First-principles data

ωB97M-V//ωB97X-D3(BJ) predicts that gaseous W(CO)4⁺ (doublet, cation of: tetracarbonyltungsten) has an electronic energy of the quartet relative to the doublet of 0.25 eV.
RPBE//rev-vdW-DF2 gives Co/Si-terminated CoSi(100) with adsorbed CH3O (remark: the same calculation in rev-vdW-DF2 missed its lab check) a formation energy referenced to gas-phase CH4, H2O and H2 of 0.79 eV.